DFT results

r2SCAN predicts that orthorhombic Al₅Zr₃ (Pmmm) has a small-sphere absorption in water over the 400–700 nm range of 13 μm²/μm³ and a small-sphere absorption in water over the 700–1350 nm range of 5.6 μm²/μm³.
r2SCAN gives monoclinic Ca₂Mg₃Pt₂Sn (Cm) a width of the energy range where the principal components of Re ε differ in sign of 0.00 eV and an average interband ε₂ between 800 and 2500 nm of 42.
r2SCAN gives Sc2VGaN (P4/mmm) a net magnetic moment μ of 0.00 Bohr magnetons per atom.
r2SCAN+U predicts that orthorhombic CoF₆NaRb₂ (Immm) has a mean Bader atomic volume of rubidium of 23.2 Å³, a mean Bader atomic volume of sodium of 7.8 Å³, a mean Bader atomic volume of cobalt of 7.1 Å³ and a mean Bader atomic volume of fluorine of 14.5 Å³.
r2SCAN predicts that rhombohedral LaMn₄S₈ (R3̄m) has a 5d-projected electron count per La site in the occupied bands of 1.6, a 4f-projected electron count per La site in the occupied bands of 0.2, an occupied La 4f band center relative to the Fermi level of -2.25 eV, a 3d-projected electron count per Mn site in the occupied bands of 5.2, an occupied Mn 3d band center relative to the Fermi level of -3.72 eV and a 3p-projected electron count per S site in the occupied bands of 4.7.
r2SCAN gives triclinic GeSi₁₅ (P1) a 4s-projected electron count per Ge site in the occupied bands of 1.3, an occupied Ge 4s band center relative to the valence band maximum of -9.28 eV, a 4p-projected electron count per Ge site in the occupied bands of 2.8, an occupied Ge 4p band center relative to the valence band maximum of -3.51 eV, a 3p-projected electron count per Si site in the occupied bands of 2.8 and an occupied Si 3p band center relative to the valence band maximum of -3.68 eV.
r2SCAN predicts that orthorhombic AlRuZr (Pnma) has an unscreened intraband plasma energy of 3.50 eV, a lowest unscreened intraband plasma energy over electric-field directions of 2.02 eV, a first (lowest) plasmon energy of 17.93 eV, a fraction of incident sunlight absorbed by an opaque specimen of 40 %, a luminous transmittance T_lum for a 10 nm thin film of 18 % and a width of the energy range where the principal components of Re ε differ in sign of 0.00 eV.
r2SCAN+rVV10 shifted to the HSE06 gap predicts that monoclinic HLi₃O₄S (P2₁/m) has a long-wavelength index of refraction of 1.60, an electronic contribution to the dielectric constant of 2.57, a real refractive index (589 nm) of 1.62, a long-wavelength Δn of 0.073, a Δn at 589 nm of 0.078 and an Abbe no. of 57.
r2SCAN with spin–orbit coupling gives triclinic C₁₀H₁₇NO (P1̄) a VB spin splitting of 0.00 meV, an α (VB spin splitting) of 0.00 eV Å, a conduction-band spin splitting of 0.00 meV and a spin-splitting parameter α of the conduction band of 0.00 eV Å.
r2SCAN gives AcZnSbO5 (C2/c) a calculated direct band gap of 2.94 eV and a calculated band gap in the presence of spin-orbit coupling of 2.93 eV.
r2SCAN predicts that VWMoRu (F-43m) has a PDOS(EF) of vanadium 3d orbitals per eV per atom of V of 1.30, a PDOS(EF) of tungsten 5d orbitals per eV per atom of W of 0.71, a PDOS(EF) of molybdenum 4d orbitals per eV per atom of Mo of 0.36 and a PDOS(EF) of ruthenium 4d orbitals per eV per atom of Ru of 0.59.
r2SCAN+rVV10 gives C9H12N4S2 (Fdd2) a 2p-projected electron count per C site in the occupied bands of 2.7, an occupied C 2p band center relative to the valence band maximum of -6.36 eV, a 1s-projected electron count per H site in the occupied bands of 0.6, an occupied H 1s band center relative to the valence band maximum of -6.82 eV, a 2p-projected electron count per N site in the occupied bands of 3.1 and an occupied N 2p band center relative to the valence band maximum of -6.81 eV.